Computed values

O on C's site with added H near the interface of nitrided SiO2 on the polar faces of 4H-SiC, 3.3 Å into the 4H-SiC from interface 1, the Si face, (0001), of 4H-SiC against nitrided SiO2 by HSE06 (remark: one site in one model; this method missed its lab check) → (+3/+1) charge transition level above the VBM of 4H-SiC 0.20 eV, (+1/0) charge transition level above the VBM of 4H-SiC 2.87 eV, (0/-1) charge transition level above the VBM of 4H-SiC 3.00 eV